{"compound": "fourth intermediate in the aqueous cleavage of the Si-N bond of Si(NH2)2F-NHSiH3 (a cluster model of silicon nitride) by HCl", "system": "3 further explicit waters, etchant at 1 mol/L, its parts already together, associative path; at this point: adduct", "method": "ωB97M-V/SMD//B3LYP-D4", "Wiberg bond order between the central Si and the leaving N": 0.45, "partial charge on the central Si from IAO population analysis [e]": 1.69, "leaving-nitrogen IAO charge [e]": -0.92}
{"compound": "second transition state in the aqueous cleavage of the Si-N bond of Si(NHSiH3)3-NH2 (a cluster model of silicon nitride) by HF2⁻ with NH4⁺", "system": "3 further explicit waters, etchant at 1 mol/L, its parts already together, associative path; at this point: Si-N breaks", "method": "ωB97M-V/SMD//B3LYP-D4", "Wiberg bond order between the central Si and the leaving N": 0.11, "partial charge on the central Si from IAO population analysis [e]": 1.80, "leaving-nitrogen IAO charge [e]": -0.85}